Calculated properties

MACE-MPA-0 (machine-learned potential) predicts that the (11-20) surface plane of B2NP (P3m1) (8.7-Å-thick slab) has an E_surf of 0.30 J/m2.

In experiments on Sn (I41/amd), the mean surface energy is 0.685 J/m² (at the melting point). PBEsol gives the (111) surface plane of face-centered cubic tin (8.4-Å-thick slab) an E_surf of 0.41 J/m2.